4H-SiC, Hᵢ–Al_{Si} center, polytype 4H, defect charge 0, Si position with 4-fold C coordination at 1.88-1.89 Å
functional: DFT (r2SCAN)
avg. Bader charge (2 C sites, 3.2 Å from defect center): -2.73 e
net atomic charge from Bader analysis for one C atom 3.5 Å from the center of the defect: -2.74 e
avg. Bader charge (2 Si sites, 3.5 Å from defect center): 2.73 e
net atomic charge from Bader analysis for one C atom 4.5 Å from the center of the defect: -2.72 e
net atomic charge from Bader analysis for one Si atom 5.4 Å from the center of the defect: 2.73 e

bare Pt(111), C atom (bonded to O and 2 C, and to Pt of the surface; C-O 1.34 Å, C-C 1.43 to 1.53 Å, C-surface Pt 2.24 Å) of intact adsorbed hexafluoroacetylacetone (enol), coverage 0.94 per nm²
functional: r2SCAN on r2SCAN+rVV10 geometries
ground-state Bader charge of C: 0.64 e
Bader charge on C in the core-hole state, including the charge of the hole: -0.44 e
change in adsorbate Bader electron population from the ground state to the core-hole state (overestimates electron transfer): 0.90

bare, unpassivated (100) TiN, C atom (in C3H7O; bonded to H, O and 2 C) of the adsorbed product of the step Ti(OiPr)4 → Ti(OiPr)3* + OiPr*, θ = 0.86 nm⁻²
functional: r2SCAN on r2SCAN+rVV10 geometries
remark: not fully relaxed in its magnetic state; the product may have lower forms; the hole is probably overscreened in this small cell
Bader charge on C in the core-hole state, including the charge of the hole: -0.48 e
change in adsorbate Bader electron population from the ground state to the core-hole state (overestimates electron transfer): 0.63

pristine Ru(0001), C atom (bonded to H, 2 C and Co; C-C 1.42 to 1.43 Å, C-Co 2.09 Å; one of 5 alike) of intact adsorbed CoCp2, θ = 0.99 nm⁻²
functional: r2SCAN on r2SCAN+rVV10 geometries
remark: may be in another magnetic state
ground-state Bader charge of C: -0.12 e
highest minus lowest initial-state C 1s core-level shift (CLS) among like atoms: 0.05 eV

α-cristobalite SiO2(101) with 4.9 single silanols per nm², C atom (in C4H10O2Sb; bonded to 2 H, O and C; C-O 1.44 Å, C-C 1.51 Å) of the adsorbed product of the step O-H* + Sb(OEt)3 → O-Sb(OEt)2* + EtOH, coverage 0.61 per nm²
functional: r2SCAN on r2SCAN+rVV10 geometries
remark: the product may have lower forms
ground-state Bader charge of C: 0.49 e

a-Ta₂O₅ with OH coverage of 4.7 nm⁻², C atom (in C7H12HfNO; bonded to 3 H and N; one of 2 alike) of the adsorbed product of the step O-Hf(C5H5)(NMe2)2* + H2O → O-Hf(C5H5)(NMe2)(OH)* + HNMe2 (earlier: HfCp(NMe2)3 binds at O-H and loses NMe2 as HNMe2), θ = 0.79 nm⁻²
functional: r2SCAN on r2SCAN+rVV10 geometries
remark: one small patch, and a learned potential made the glass; the surface is metastable, as it has a lower form; the product may have lower forms
ground-state Bader charge of C: 0.33 e
Bader charge on C in the core-hole state, including the charge of the hole: -0.79 e
change in adsorbate Bader electron population from the ground state to the core-hole state (overestimates electron transfer): 0.14
highest minus lowest initial-state C 1s core-level shift (CLS) among like atoms: 0.17 eV

hydroxylated monoclinic ZrO2(-111), with 4.5 bridging OH per nm², C atom (bonded to 2 H, N and C; one of 3 alike) of intact adsorbed NEt3, coverage 0.75 per nm²
functional: r2SCAN on r2SCAN+rVV10 geometries
ground-state Bader charge of C: 0.34 e
Bader charge on C in the core-hole state, including the charge of the hole: -0.78 e
change in adsorbate Bader electron population from the ground state to the core-hole state (overestimates electron transfer): 0.11
highest minus lowest initial-state C 1s core-level shift (CLS) among like atoms: 0.22 eV

a-InGaZnO₄ with OH coverage of 6.9 nm⁻², C atom (bonded to H, 2 C and Pt) of intact adsorbed Pt(MeCp)Me3, θ = 0.86 nm⁻²
functional: r2SCAN on r2SCAN+rVV10 geometries
remark: one small patch, and a learned potential made the glass; the surface is metastable, as it has a lower form; partly dissociated, with a bond stretched by over 18%; a bond of the surface opens
ground-state Bader charge of C: -0.14 e
Bader charge on C in the core-hole state, including the charge of the hole: -1.21 e
change in adsorbate Bader electron population from the ground state to the core-hole state (overestimates electron transfer): 0.18

clean, distorted cubic TaN(100) surface, C atom (bonded to 3 C and Ru) of intact adsorbed Ru(EtCp)2, θ = 0.65 nm⁻²
functional: r2SCAN on r2SCAN+rVV10 geometries
remark: the thin slab distorts; the surface is metastable, as it has a lower form; a lower magnetic state wasn't used; partly dissociated, with a bond stretched by over 18%; a bond of the surface opens
ground-state Bader charge of C: -0.20 e
Bader charge on C in the core-hole state, including the charge of the hole: -1.24 e
change in adsorbate Bader electron population from the ground state to the core-hole state (overestimates electron transfer): 0.71

hydroxylated anatase TiO2(001), with 4.7 terminal OH per nm², C atom (in C7H18NSi, which has no bond to the surface; bonded to 2 H, N and C; one of 2 alike) of reacted trimethyl(pyrrolidino)silane (turned into C7H18NSi (with H from the slab, with no bond to the surface)), coverage 0.78 per nm²
functional: r2SCAN on r2SCAN+rVV10 geometries
remark: the real surface's full reconstruction is left out; other products may be lower
ground-state Bader charge of C: 0.27 e
Bader charge on C in the core-hole state, including the charge of the hole: -0.78 e
change in adsorbate Bader electron population from the ground state to the core-hole state (overestimates electron transfer): 0.08
highest minus lowest initial-state C 1s core-level shift (CLS) among like atoms: 0.17 eV

H-terminated Si₀.₅Ge₀.₅(100)-(2×1) (one H per dimer atom), C atom (in CH3; bonded to 3 H, and to Si of the surface) of reacted ZnMe2 (split into CH3Zn (on Ge) and CH3 (on Si)), θ = 0.82 nm⁻²
functional: r2SCAN on r2SCAN+rVV10 geometries
remark: one random arrangement of the alloy; other products may be lower
ground-state Bader charge of C: -0.70 e
Bader charge on C in the core-hole state, including the charge of the hole: -1.41 e
change in adsorbate Bader electron population from the ground state to the core-hole state (overestimates electron transfer): 0.30

β-Si₃N₄(0001):F,NH (6.0 and 6.0 nm⁻²), C atom (in C2H6N; bonded to 3 H and N; one of 2 alike) of reacted Zr(NMe2)4 (split into C6H18FN3Zr (with F from the slab, with no bond to the surface) and C2H6N (on Si)), θ = 0.67 nm⁻²
functional: r2SCAN on r2SCAN+rVV10 geometries
remark: other products may be lower
ground-state Bader charge of C: 0.42 e
Bader charge on C in the core-hole state, including the charge of the hole: -0.75 e
change in adsorbate Bader electron population from the ground state to the core-hole state (overestimates electron transfer): 0.12
highest minus lowest initial-state C 1s core-level shift (CLS) among like atoms: 0.28 eV